Q: What does r2SCAN+rVV10 give for the etch step (*Si)3Si(CH3) + HCl(g) → (*Si)2SiCl(CH3) + *SiH (HCl breaking the Si-Si back bond) on CH₃-functionalized silicon (111) with a single Si-CH₃ bond at each outermost atom (supercell cross-section 1.15 nm²)?
A: The length of the new Si-Cl bond in the product is 2.13 Å and the length of the new Si-H bond in the product is 1.50 Å.